Computed values

| Crystal | System | Theory | Remark | Result |
|---|---|---|---|---|
| gaseous GaFBr2 | - | HSE06-D3(BJ)//r2SCAN+rVV10 | only r2SCAN+rVV10 has a lab check's verdict | ΔE_dim per dimer, negative when the dimer is bound -1.55 eV |
| amorphous Al2O3 film surface with an areal OH density of 7.2/nm² | reaction nPrCOOH → C4H7O2* + H* (by O-H scission; nPrCOOH = butanoic acid), slab cell with a surface area of 1.11 nm² | optB88-vdW//r2SCAN+rVV10 | r2SCAN+rVV10 missed its lab check on barriers; one patch of a glass that a learned potential made; the slab has a lower form | activation barrier relative to the adsorbed state 0.35 eV; apparent barrier (transition state vs. separated reactants) -1.21 eV |
| aqueous cleavage of the Hf-O bond of HfF3-OSi(OH)3 (a cluster model of a silicate of Hf) by water | hydrolysis pathway, in pure water, 3 extra water molecules treated explicitly | ωB97M-V/SMD//B3LYP-D4 | this method missed its lab check; rough, as its top isn't a saddle; the metal has fewer neighbors than in many solids, so may react far more easily than its film; the metal may hold too few waters; ωB97M-V's barriers on metals are below measured ones; forms with a further bridge, which can be much lower, were left out | effective activation Gibbs energy at 25 °C (maximum rise above the lowest preceding minimum, reactants included) 69.2 kJ mol⁻¹; common logarithm of the transition-state theory (TST) rate per bond per second in pure water at 25 °C 0.7 |
| gaseous Y2(C4H14NSi2)6 in the saturated vapor over solid Y2(C4H14NSi2)6 (C4H14NSi2 has SMILES C[SiH](C)[N-][SiH](C)C) | P-1 phase, molecular solid, 2 formula units in each primitive cell | PBE0-D4//rev-vdW-DF2 | the same calculation in rev-vdW-DF2 missed its lab check on differences between like compounds; melting and decomposition are ignored; this method overstates metal-organics' vapor pressures, on average over tenfold | molar fraction at a saturation vapour pressure of 1 Torr 4.3e-05 |